{"compound": "(110) SnPtS4 surface", "space_group": "Imma, no. 74", "system": "5.1 Å slab", "method": "SevenNet-0 (machine-learned potential)", "surface energy [J/m²]": 0.30}